Computed values

When a surface Hf atom (bonded to 6 O, and to O of the adsorbate; 2.0 Å below the adsorbate-free surface's top heavy atom) beside adsorbed atomic O on hydroxyl-terminated monoclinic HfO₂ (1̄11) (terminal OH: 2.3 nm⁻², bridging OH: 2.3 nm⁻², H₂O: 2.3 nm⁻²) (surface coverage 0.76 nm⁻²) is calculated with r2SCAN ΔSCF on r2SCAN+rVV10 geometries (remark: its lab check passed, but had no case like this; less sure for a transition metal in a compound), the core-level Hf 4f7/2 binding-energy shift (relative to the substrate's own line) is 0.06 eV, the initial-state part of the Hf 4f7/2 shift (relative to the substrate's own line) is -0.12 eV and the final-state (screening) part of the Hf 4f7/2 shift (relative to the substrate's own line) is 0.18 eV.